Compound, Theory, Remark, Defect formation energy at the boundary minus that of the same defect in bulk RhAl [eV]
diffusion of the pair of substitutional Mn and a vacancy on Rh sites along the Σ3 (111)[11̄0] symmetric tilt grain boundary in CsCl-type RhAl, r2SCAN, not checked against measurements, -0.92